DFT (r2SCAN) run on Pu₂Cu₇ in Cmcm finished: incompressibility = 109 GPa